Crystal	Space group	Theory	Remark	Result
[1-100](22-41) symmetric tilt GB (tilt axis, then GB plane) in hcp Hf	-	DFT-r2SCAN	may depend on the cell's size	closest Hf-Hf approach 2.91 Å
m-hafnium oxide	-	rev-vdW-DF2	-	nearest-neighbour Hf-Hf distance 3.326 Å; shortest Hf-O interatomic distance 2.049 Å; nearest-neighbour O-O distance 2.543 Å
Hf₅Si₃	P6₃/mcm	rev-vdW-DF2	-	nearest-neighbour Hf-Hf distance 2.740 Å; shortest Hf-Si interatomic distance 2.697 Å; nearest-neighbour Si-Si distance 3.235 Å